DFT results

Within r2SCAN, HfC (P63/mmc) is found to have a surface energy of the most stable facet and termination of 2.53 J/m2 and a work function ϕ of the energetically favoured termination of the easiest-to-form crystal face of 3.31 eV.
Within r2SCAN, the (011) face of monoclinic N31PSr24W8 (Cm) is found to have a surface formation energy of 0.64 J/m2.
Within r2SCAN, hexagonal O7Rb2Si3 (P63/mmc) is found to have a formation energy from the elements of -2.57 eV atom⁻¹.
Within r2SCAN, tetragonal B2IrMg2 (P4/mbm) is found to have a volumetric mass density of 7.39 g cm⁻³, a cohesive energy of the solid of 4.77 eV atom⁻¹ and a total density of states (TDOS) at EF of 0.383 per eV per atom.